DFT results

*SiBrCl3 → *SiCl3 + *Br on C54-TiSi2(111) (Si-terminated) / RPBE//rev-vdW-DF2 (remark: not checked against measurements) / ΔE of reaction with adsorbates at infinite separation: -0.43 eV
decomposition of adsorbed cyclo[C(CHCH2)CHCHCHCH] to adsorbed cyclo[C(CHCH2)CCHCHCH] and adsorbed H on Si-terminated IrSi(011) (cell axes b < a < c) / optB88-vdW//rev-vdW-DF2 (remark: not checked against measurements) / ΔE of reaction with adsorbates at infinite separation: 0.18 eV
CH3C* → CH3* + C* on Rh(211) / RPBE//rev-vdW-DF2 (remark: not checked against measurements) / ΔE of reaction with adsorbates at infinite separation: 0.25 eV
elementary step NH3(ad) → NH2(ad) + H(ad) on acac-modified Ru(0001) (ligand density 1.9 nm⁻²), 1.59 nm² cell, acac: acetylacetonate / r2SCAN+rVV10//rev-vdW-DF2 (remark: not checked against measurements) / ΔE of reaction with adsorbates at infinite separation: 0.28 eV
the reaction CHNH2* → NH2* + CH* on Si-terminated NbSi2(10-12) / optB88-vdW//rev-vdW-DF2 (remark: not checked against measurements; the surface itself rearranges) / ΔE of reaction with adsorbates at infinite separation: -1.33 eV
amorphous SiO2 with 4.1 OH per 100 Å² of surface, reaction O-H* + PH2(tBu) → O-PH2* + isobutane (PH2(tBu) = (tert-butyl)phosphine), surface cell area 1.45 nm² / ωB97M-V//r2SCAN+rVV10 (remark: not checked against measurements; one patch of a glass that a learned potential made; the slab has a lower form) / E(separated products) − E(separated reactants): -0.40 eV
hydroxylated monoclinic ZrO2(-111), with 4.5 bridging OH per nm², reaction O-H* + Ru(tmm)(CO)3 → O-Ru(CO)3(tmm·H)* (Ru(tmm)(CO)3 = tricarbonyl(trimethylenemethane)ruthenium) at a full inhibitor layer of butanethiol (bound by BuSH + OH* → C4H9S* + H2O; 3.0 per nm²), 1.33 nm² cell / optB88-vdW//r2SCAN+rVV10 (remark: not checked against measurements; other bonds change too) / ΔE, separated reactants → adsorbed products: -0.17 eV
the reaction NH* → H* + N* on Ni(111) / optB88-vdW//rev-vdW-DF2 (remark: not checked against measurements) / ΔE of reaction with adsorbates at infinite separation: 0.32 eV
amorphous HfO2 with 6.7 OH per nm², reaction Hf(NMe2)4 → HfC8H24N4(H)* (in which the surface's O-H bond parts, with what it took from the surface in brackets; Hf(NMe2)4 = tetrakis(dimethylamido)hafnium) at a full inhibitor layer of pyrrole (bound by pyrrole + OH* → C4H4N* + H2O; 3.3 per nm²), 1.19 nm² cell / HSE06-D3(BJ)//r2SCAN+rVV10 (remark: not checked against measurements; one patch of a glass that a learned potential made) / ΔE, separated reactants → adsorbed products: -1.73 eV
surface reaction CH3OH(ads) + F(ads) → CH3O(ads) + HF(ads) on Mo(110) bearing 7.1 preadsorbed F per nm², supercell area of 1.12 nm² / r2SCAN+rVV10//rev-vdW-DF2 (remark: not checked against measurements; the layer rearranges into a higher form than its reference, and a lower one may exist; an adsorbed state may be short-lived) / ΔE of reaction with adsorbates at infinite separation: 0.05 eV
clean TiN(100) surface, reaction hexyne → C6H9* + H* (by C-H scission, on the surface's metal atoms; hexyne = 3-hexyne), surface cell area 1.16 nm² / r2SCAN+rVV10 (remark: not checked against measurements) / reaction energy to the adsorbed products relative to the separated reactants (annealed surface): -0.83 eV
the reaction CH3CH(CH3)NH* → CH3CH(CH3)N* + H* on Si-terminated NiSi2(111) / rev-vdW-DF2 (remark: not checked against measurements) / ΔE of reaction with adsorbates at infinite separation: 0.97 eV
clean Si(001)-(2×1), reaction SnH4(g) → SnH3* + H* (dissociative adsorption) at neighbouring atoms of two dimers in one row (bare Ge and bare Ge), 2.36 nm² supercell / rev-vdW-DF2//r2SCAN+rVV10 (remark: not checked against measurements; a state with two lone dangling bonds may have a lower, spin-polarized form) / E(product) − E(separated reactants): -1.40 eV
Ni(PF3)4* dissociation to Ni(PF3)3* + PF3* on Si-precovered NiSi(111) (Ni/Si termination, 13.0 Si adatoms nm⁻²), supercell area of 1.54 nm² / rev-vdW-DF2 (remark: this method puts whole depositions too far uphill; the search may have missed a lower arrangement of the layer) / ΔE of reaction with adsorbates at infinite separation: -0.46 eV
amorphous Al2O3 with 7.2 OH per 100 Å² of surface, reaction O-H* + SiMe(NMe2)3 → O-SiMe(NMe2)2* + HNMe2 (SiMe(NMe2)3 = tris(dimethylamino)(methyl)silane), surface cell area 1.11 nm² / rev-vdW-DF2//r2SCAN+rVV10 (remark: not checked against measurements; one patch of a glass that a learned potential made; the gaseous product is hardly bound there; the slab has a lower form) / ΔE, separated reactants → adsorbed products: -0.32 eV
NH2/NH-terminated amorphous Si3N4 (4.3 NH2/nm², 4.3 NH/nm²), reaction Ru(chd)(CO)3 → RuC9H8O3(NH2)* (in which the surface's Si-N bond parts, with what it took from the surface in brackets; Ru(chd)(CO)3 = tricarbonyl(1,3-cyclohexadiene)ruthenium), surface cell area 1.16 nm² / optB88-vdW//r2SCAN+rVV10 (remark: not checked against measurements; its edge-sharing tetrahedra may be unusually reactive; one patch of a glass that a learned potential made; the slab has a lower form) / ΔE, separated reactants → adsorbed products: -0.63 eV
Al(CH3)2Cl* dissociation to Al(CH3)2* + Cl* over Cu-precovered (21.9 nm⁻²), Al-terminated θ-CuAl2(001), supercell area of 1.46 nm² / optB88-vdW//rev-vdW-DF2 (remark: this method puts whole depositions too far uphill; the surface itself rearranges; the layer rearranges into a lower form than its reference; an adsorbed state may be short-lived; it may split as it lands; the layer has a lower arrangement that the search missed; the layer is metastable) / ΔE of reaction with adsorbates at infinite separation: -0.08 eV
dissociation of adsorbed acac into adsorbed CH3C(O)CHC(CH2)O and H on Pt(111), acac: acetylacetonate / rev-vdW-DF2 (remark: not checked against measurements) / ΔE of reaction with adsorbates at infinite separation: -0.26 eV
Si(100)-(2×1) slab fully Cl-capped at the dimers, one Cl per dimer atom, etch step (*Si)GeCl3 → *SiCl + GeCl2(g) (GeCl2 leaving; once the site has reacted with 2 Cl2; Ge in place of the reacting Si atom), 1.18 nm² supercell / RPBE//r2SCAN+rVV10 (remark: r2SCAN+rVV10 missed its lab check on desorption; includes the strain of a crowded layer) / reaction energy including product desorption: -1.99 eV / desorption energy of the product molecule: -0.26 eV
reaction Ru(cyclo[CCHCHCHCHCH])* → Ru* + cyclo[CCHCHCHCHCH]* on Ru/Si-terminated CsCl-type RuSi(110) / rev-vdW-DF2 (remark: this method puts whole depositions too far uphill) / ΔE of reaction with adsorbates at infinite separation: 0.67 eV
AlH(CH3)2Br + TiBr3 → Ti(CH3)Br3 + AlH(CH3)Br reaction with all species adsorbed on Al-terminated Al3Ti(110) / RPBE//rev-vdW-DF2 (remark: this method puts whole depositions too far uphill; the program warned about an electronic state) / ΔE of reaction with adsorbates at infinite separation: -0.31 eV
the reaction CH3CHC(O)CHCHCHCH* → CH3CHC(O)CHCHCHC* + H* on Ir(111) / r2SCAN+rVV10//rev-vdW-DF2 (remark: not checked against measurements) / ΔE of reaction with adsorbates at infinite separation: -0.06 eV
splitting of CH3C(O)CHC(CH2)O* into co-products CH3C(CH)O* and CH2CO* on the (111) face of copper / optB88-vdW//rev-vdW-DF2 (remark: not checked against measurements) / ΔE of reaction with adsorbates at infinite separation: 1.31 eV
organosilicate glass (SiCOH) with two methyl groups to three Si (modelled as Si27C18O45H54), reaction Si-O + CH3OH → Si-OCH3 + H-O of one molecule with one Si-O bond, mean over 3 typical bonds / r2SCAN+rVV10 (remark: this method missed its lab check on reaction energies; the glass is a bond-switching model) / E(product) − E(empty glass) − E(free molecule): 0.07 eV
splitting of chemisorbed AlH(CH3)2Cl into adsorbed AlH(CH3)2 and a chlorine adatom on Al-terminated Al3Ta(110) / rev-vdW-DF2 (remark: this method puts whole depositions too far uphill) / ΔE of reaction with adsorbates at infinite separation: -0.17 eV
surface reaction CHCHCHCHC_ads → CHCHCH_ads + CHC_ads at the Al/Ni-terminated (110) surface of NiAl / optB88-vdW//rev-vdW-DF2 (remark: not checked against measurements) / ΔE of reaction with adsorbates at infinite separation: 0.56 eV
clean Si(001)-2×1, strained by −1.5% in its plane, reaction C (adatom) + Si (top layer) → C (top layer) + Si (adatom) (an adatom's exchange into the top layer), 2.29 nm² cell / RPBE//r2SCAN+rVV10 (remark: not checked against measurements) / energy of the products relative to the reactants: -0.49 eV
cyclo[CH(O)CHCHCHCH]* → C5H5* + O* on the Co(0001) surface / RPBE//rev-vdW-DF2 (remark: not checked against measurements) / ΔE of reaction with adsorbates at infinite separation: -1.13 eV
splitting of chemisorbed C2H4 into adsorbed CH2CH and a hydrogen adatom on Si-terminated Mo5Si3(110) / r2SCAN+rVV10//rev-vdW-DF2 (remark: not checked against measurements) / ΔE of reaction with adsorbates at infinite separation: 0.25 eV
scission of OSiO* into SiO* and O* on Si-terminated MnP-type RhSi(011) (cell axes ordered b < a < c) / rev-vdW-DF2 (remark: not checked against measurements) / ΔE of reaction with adsorbates at infinite separation: 1.20 eV
Cu2O(100) with 5.6 bridging OH per nm² (a model of copper's native oxide), reaction O-H* + WF6 → O-WF5* + HF, 1.43 nm² cell / rev-vdW-DF2//r2SCAN+rVV10 (remark: not checked against measurements) / ΔE, separated reactants → adsorbed products: -1.20 eV / E(separated products) − E(separated reactants): -0.68 eV / desorption energy E_des of the gas-phase product: 0.52 eV
Ta(NH2)Br* → TaBr* + NH2* on the N-terminated ε-TaN(10-11) surface / optB88-vdW//rev-vdW-DF2 (remark: this method puts whole depositions too far uphill) / ΔE of reaction with adsorbates at infinite separation: -0.09 eV